Simulation summary

With HSE06, we obtain for an N dangling bond (backed by two Si) near the interface of Si₃N₄ on Si(111) (in the amorphous Si₃N₄, 0.8 Å away from interface 1) (remark: one site in one model) a total spin magnetic moment (q = +1) of 0.00 μ_B, a shortest interatomic distance from the N atom to a bonded neighbor, N, charge state +1 of 1.584 Å and an IAO atomic charge of N for the defect in charge state +1 of -0.74 e.
Calculations on a free-standing 0.48 nm diameter [100] nanowire of Mo3Si (space group Pm-3n) (6 atoms per repeat, as Mo4Si2, 300 K, current along the wire) with PBEsol + non-self-consistent spin-orbit coupling on rescaled r2SCAN geometries (remark: not checked against measurements; gapped, so only thermal carriers conduct and the value is very unsure) yield a conductance in the ballistic limit of 0.0428 G₀, an area-normalized ballistic conductance of 0.0187 ×10¹⁵ S/m², a (G_bal/A)/(G_bal/A)_bulk of 0.0232 and a bulk-normalized conductivity (CRTA, same τ as bulk) of 0.0126.
Calculations on the migration of a lattice Al atom into a neighboring V_Al site in CuAl (space group C2/m) (diffusion step of 2.85 Å between crystallographically equivalent Al sites on 4i, each with Cu as closest atom at 2.43 Å, displacement 0.19, -0.5, 0.08 in lattice coordinates, cell setting with β = 125°) with PBEsol (remark: not checked against measurements) yield a migration energy Em of 0.46 eV.
With RPBE on rescaled PBEsol geometries, we obtain for the {100}-microfaceted close-packed step (A step) on the (111) surface of Ir (space group Fm3̄m) (vicinal model: unreconstructed (112), single-height steps, terrace width = 6.3 Å) (remark: such dipoles came out smaller than the few measured ones) a step-edge dipole p_step per unit cell along the step (positive if the work function drops) of 0.114 D.
With r2SCAN+rVV10, we obtain for t-ZrO₂:Mg (P42/nmc) with 3.12% Mg on the cation sublattice and 1.56% charge-compensating V_O on the O sublattice (epitaxial constraint: polar phase (111), biaxial strain 0%, orientation of lowest energy for this phase, 1 SQS, Zr₃₁MgO₆₃) a volume per cation site of 33.54 Å³ and a mean biaxial stress (tension positive) of 0.6 GPa.
Calculations on *AlH₃Cl → *AlH₃ + *Cl over W(110) with harmonic transition-state theory on optB88-vdW//rev-vdW-DF2 (remark: the same calculation in rev-vdW-DF2 missed its lab check on barriers) yield a log10 k_fwd (s⁻¹) at 200 °C of 8.3, a log10 k_fwd (s⁻¹) at 300 °C of 9.1, a log10 k_fwd (s⁻¹) at 400 °C of 9.7 and a log10 of the reverse reaction rate per site in s⁻¹ at unit coverages and 300 °C of 9.2.
With harmonic transition-state theory on rev-vdW-DF2, we obtain for the reaction SiClN(CH3)2* → N(CH3)2* + SiCl* on Sc/Si-terminated ScSi(010) (axes c < a < b) (remark: this method missed its lab check on barriers; a bond is so stretched that an adsorbate may be little more than its pieces; a reactant or product has no intact minimum; further bonds break past the saddle) a log10 of the reverse reaction rate per site in s⁻¹ at unit coverages and 300 °C of -0.3.
Calculations on a Zn atom (bonded to 4 O; to 5 O without the defect; 2.18 Å from the defect) at an O vacancy (charge +2; the missing O was bonded to 1 In, 1 Ga and 2 Zn; nearest metals Zn at 2.1 Å, Zn at 2.2 Å, Ga at 2.2 Å, In at 2.3 Å and Ga at 2.9 Å) in a-InGaZnO₄ cooled at a rate of 3 × 10¹² K/s with r²SCAN (remark: such values missed their lab check; a learned potential made the glass) yield a C_Q(⁶⁷Zn) of -21.3 MHz and a ηQ of 0.63.
Calculations on a surface In atom (bonded to 3 P, and to Cl of the adsorbate; 0.2 Å below the adsorbate-free surface's top heavy atom) beside reacted Cl2 (split into Cl (on In) and Cl (on P)) on bare InP(110) (coverage 0.68 per nm²) with HSE06 ΔSCF on r2SCAN+rVV10 geometries (remark: its lab check passed, but had no case like this; other products may be lower) yield a ΔEB(In 3d5/2) relative to the substrate line of 0.01 eV.
Calculations on the gas-phase reaction Mg(nacnac)2 → Mg(nacnac) + nacnac (nacnac: N,N'-dimethyl-2,4-pentanediiminato) with ωB97M-V//PBE0-D3(BJ) (remark: not checked against measurements) yield a ΔH_diss(298 K) of the bond of 472.5 kJ mol⁻¹, a ΔG (298 K, 1 bar) of 407 kJ mol⁻¹, a ΔG (500 K, 1 bar) of 361 kJ mol⁻¹ and a ΔG (700 K, 1 bar) of 315 kJ mol⁻¹.
Calculations on Al on Ga's site with added F near the interface of amorphous SiO₂ on amorphous InGaZnO₄ (model 2) (in the amorphous InGaZnO₄, 6.4 Å away from interface 1) with HISS (remark: one site in one model; includes a wider rearrangement of the stack; an unsure charge correction; its depth differs with its charge; not checked against measurements) yield a dissociation energy for release of a free F atom, EF = E_VBM of a-InGaZnO₄ of 6.60 eV.
Calculations on CH₂N_ads → CH₂_ads + N_ads on silicon-terminated tetragonal MoSi₂(112) with harmonic transition-state theory on r2SCAN+rVV10//rev-vdW-DF2 (remark: the same calculation in rev-vdW-DF2 missed its lab check on barriers; the surface itself rearranges) yield a log10 k_fwd (s⁻¹) at 200 °C of 4.0, a log10 k_fwd (s⁻¹) at 300 °C of 5.6, a log10 k_fwd (s⁻¹) at 400 °C of 6.7 and a log10 of the reverse reaction rate per site in s⁻¹ at unit coverages and 300 °C of -0.2.
With HSE06 on r2SCAN geometries, we obtain for an O atom (bonded to 3 Ga; 4.00 Å from the defect) at an O vacancy holding one H (charge -1; as H on metal; the missing O was bonded to 3 Ga; nearest metals Ga at 1.6 Å, Ga at 1.9 Å, Ga at 2.4 Å, Ga at 3.2 Å and Ga at 3.5 Å) in Ga₂O₃ in the amorphous state (remark: such values missed their lab check; a learned potential made the glass; metals trap two of the electrons, and in HSE06 such forms are almost never as stable as charge +1) a ¹⁷O QCC (C_Q) of 5.14 MHz.
With r2SCAN-D4/SMD//B3LYP-D4 with no outer waters, we obtain for the aqueous equilibrium [Pb(H2O)6]²⁺ + NH2OH ⇌ [Pb(NH2OH)(H2O)5]²⁺ + H2O (ligand, in any protonation state: hydroxylamine) (remark: the same calculation in ωB97M-V/SMD missed its lab check; the method's mean absolute error on like measurements is 8.8 log units) a log10 K_assoc at T = 25 °C of 1.6.
With LAK + a Boltzmann-Landauer line model, we obtain for a polycrystalline fluorite NiSi2 interconnect line with a 1 nm nonconducting liner (trench AR 2, 295 K, non-specular walls, grains one line-width long) (remark: not checked against measurements; some of the line model's inputs missed their lab checks; the grain boundaries' resistance may not be converged) a linear resistance (R per unit length) of the line in a 8 nm wide trench of 11600 Ω/μm, a linear resistance (R per unit length) of the line in a 10 nm wide trench of 5370 Ω/μm, a linear resistance (R per unit length) of the line in a 15 nm wide trench of 1470 Ω/μm, a linear resistance (R per unit length) of the line in a 20 nm wide trench of 624 Ω/μm, a linear resistance (R per unit length) of the line in a 50 nm wide trench of 52.1 Ω/μm and a linear resistance (R per unit length) of the line in a 12 nm wide trench of 2960 Ω/μm.
Calculations on the reaction 2 Ir(CH2CHCH2)(CO)3(g) + 11 AlH3(N(CH3)3)(g) → Ir2Al9(s) + 2 AlH2(CH2CHCH2)(g) + 11 N(CH3)3(g) + 6 CO(g) + 29/2 H2(g) with ωB97M(2) with measured sublimation enthalpies and rev-vdW-DF2's formation energy of the solid (remark: the same calculation in ωB97M-V missed its lab check) yield a ΔH_rxn(298 K) of 1.42 eV.
With r2SCAN+rVV10, we obtain for rock salt GaN with In on 33.3% of the cation sites (stress-free, one quasi-random Ga32In16N48 cell) (remark: not checked against measurements) an a-axis lattice parameter of 4.418 Å.
With optB88-vdW//rev-vdW-DF2, we obtain for the surface step CH₃CH₂OH* + Cl* → CH₃CH₂O* + HCl* on the (111) face of nickel (remark: not checked against measurements) an energy change of the surface reaction, each species adsorbed on its own of 1.02 eV.
With PBE0-D3(BJ)//ωB97X-D3(BJ), we obtain for the ionizing collision of an electron with a free GeO(OH)₂ molecule producing Ge(OH)₂ + O⁺ + 2e (remark: not checked against measurements) an Eth (thermochemical, 0 K) of 17.22 eV.
Calculations on a free-standing (100) slab, 1.07 nm thick, of Cu (space group Fm3̄m) (number of atomic layers: 6, T: 300 K, transport axis: [011]) with PBEsol on rescaled r2SCAN geometries (remark: not checked against measurements) yield a width-normalized ballistic conductance at ΔEF = -0.2 eV of 15.6 G₀/nm, a width-normalized ballistic conductance at ΔEF = -0.1 eV of 15.6 G₀/nm, a width-normalized ballistic conductance at ΔEF = +0.1 eV of 16.0 G₀/nm and a width-normalized ballistic conductance at ΔEF = +0.2 eV of 16.4 G₀/nm.
With r²SCAN, we obtain for a mercury substitutional on hafnium (HgHf) in monoclinic HfO₂ (overall spin moment 1 μB when the defect charge is -3, 0 μB when it is -4, metastable arrangement when it is -4) (remark: one charge is never the lowest (negative U); one vibration describes it poorly; from an extrapolated curve; such barriers missed their lab check, and real ones can be far lower) an electron capture barrier from Marcus theory (initial charge state -3) of 0.22 eV.
With HSE06, we obtain for a sulfur substitutional on oxygen (SO) in ordered Hf₀.₅Zr₀.₅O₂ (space group Pc) (ordered phase of the alloy, minimum-energy defect configuration at each q) (remark: not checked against measurements) a ΔV_rel (q = +2, EF = EV) of 14.1 Å³, a relaxation volume for q = +2, EF at the CBM of 17.6 Å³, a strain derivative of the defect formation energy, dE_f/dε, for biaxial tension in the (001) plane, q = +2, EF at the VBM of -241 meV/% and a ∂E_form/∂ε for [100] uniaxial loading with free lateral relaxation, tensile strain positive, charge +2, Fermi energy at the VBM of -74 meV/%.
With r²SCAN, we obtain for an O atom (neighbours Ga at 1.91 Å (which has 4 O), Zn at 1.96 Å (4 O), In at 2.24 Å (6 O), In at 2.33 Å (6 O); 2.3 Å from the defect) at an O vacancy (charge +2; the missing O was bonded to 1 In and 2 Ga; nearest metals In at 2.0 Å, Ga at 2.6 Å, Ga at 2.7 Å, Zn at 3.1 Å and Zn at 3.3 Å) in amorphous oxide with a metal composition of In:Ga:Zn = 2:1:1 (remark: such values missed their lab check; a learned potential made the glass; the sign means little, as η is near 1) a ¹⁷O QCC (C_Q) of 3.59 MHz and a ηQ of 0.95.
Calculations on the reaction Cu* + 2 Cl* + PMe3(g) → Cu vacancy + CuCl2(PMe3)(g) at a top Cu atom (originally bonded to 4 Cl) on CuCl₂ (001) (A = 1.67 nm² per surface cell) with HSE06-D3(BJ)//r2SCAN+rVV10 (remark: not checked against measurements; a lower magnetic state may exist; its electronic state is in doubt) yield an overall reaction energy per removed atom of 1.80 eV.